Computed values

Task: estimate the B2GP-PLYP-D3(BJ)//ωB97X-D3(BJ) result for the gas-phase dissociative electron attachment e⁻ + GeH2(NHMe2) → GeH2⁻ + HNMe2 (remark: not checked against measurements).
Answer: thermochemical threshold at 0 K 0.22 eV

Q: What does PBEsol give for interstitial C in a stack of amorphous Al2O3 sandwiched between Mo(110) electrodes, with an excess of 6.2 O per nm² (defect density = 8.9×10¹³ cm⁻², located in the electrode's outer plane at interface 1) (remark: one site in one model)?
A: The net atomic charge of C from Bader analysis is -1.37 e.

Q: What does r2SCAN+rVV10 give for the reaction O(surface) + 1/2 S2(g) → S(surface) + 1/2 O2(g) on S-substituted monoclinic HfO2(-111) (1.5 O/nm² replaced, initially bare surface) (1.31 nm² surface cell) (remark: not checked against measurements)?
A: The mean ΔE_rxn from zero up to this coverage is 1.27 eV.

Q: What does rev-vdW-DF2 give for Ga in place of one Ni atom 0.7 Å below the Ni-terminated δ-Ni2Si(100) surface (axes b < a < c, Ga relaxes off the site) (remark: this method missed its lab check on pure metals; reference state: a host atom moved far off its site)?
A: The segregation energy E_seg with respect to the same type of site at a depth of 3.8 Å (negative if this site is favoured) is -1.19 eV.